First-principles data

When R8 Ge(11-20) surface (hydrogen-terminated film, 7.5 Å thick) is calculated with DFT-PBEsol (remark: doubtful: it includes the strain energy of another functional's geometry), the surface formation energy with respect to the bulk and H2 molecules is 0.270 J/m^2. We ran DFT (LDA) on LiOH (P4/nmm) and found that its formation energy is -1.8 eV/atom. In experiments on it, the formation enthalpy is -487.23 kJ/mol (298 K). When the hafnium niobium nitride HfNbN2 (P4/mmm) is calculated with RPBE (remark: doubtful), the density of states N(E) averaged over approximately E_F ± 0.4 eV is 0.458 states/eV per atom. We ran DFT (LDA) on a neutral Al interstitial in ordered AlP0.75Sb0.25 (Cm) (32-atom supercell, referenced to the pure elements) (remark: doubtful: it includes the strain energy of another functional's geometry) and found that its defect formation enthalpy ΔH_f is 2.7 eV. When Mg at the P position (4-fold site) in a sheet of PTaC2 (1 of 8 replaced) is calculated with DFT-PBE, the a-axis length is 3.217 Å, the thickness t measured between outermost atomic centres is 9.276 Å, the mean distance between the dopant and its 4 nearest neighbours is 2.147 Å and the relative variation of the area per atom is 3.423 %. When TiWGe2Si2(110) surface (F222) (4.1 Å slab) is calculated with DFT-PBEsol, the average nearest-neighbor distance ⟨d_NN⟩ is 2.469 Å, the extent of the slab's atomic coordinates along the surface normal is 3.352 Å and the closest atom–atom distance is 2.426 Å. When the yttrium scandium indium nitride YSc2In2N5 (Imm2) is calculated with DFT-r2SCAN, the theoretical largest energy gap near the Fermi level is 1.414 eV and the theoretical energy gap between occupied and unoccupied states is 1.414 eV. We ran vdW-DF-cx on α-cristobalite SiO2(001) surface (7.1 Å slab) and found that its ionization potential (IP) is 8.2 eV. In experiments on SiO2 (amorphous), the ionisation energy is 9.4 eV.